1. MFM capacitor at V = 0 (film: Pca21 Hf0.5Zr0.5O2 (001), both electrodes: Mo (110)), 8 cation planes thick, ordered alloy, bcc Mo strained to fit the film, abrupt single-domain model, polarization counted from cubic fluorite, with Y in place of all the outermost cations and 1/2 O removed for each outermost cation at its top interface, polarized toward the top interface, at the interface that the polarization points toward: r2SCAN+rVV10 (remark: not checked against measurements; the film reconstructed here) areal density of contacts from the film's O to the electrode's Mo 11.4 per nm², shortest length of contacts from the film's O to the electrode's Mo 2.14 Å, mean length of contacts from the film's O to the electrode's Mo 2.20 Å, areal density of contacts from the film's Y to the electrode's Mo 31.6 per nm², shortest length of contacts from the film's Y to the electrode's Mo 2.93 Å, mean length of contacts from the film's Y to the electrode's Mo 3.48 Å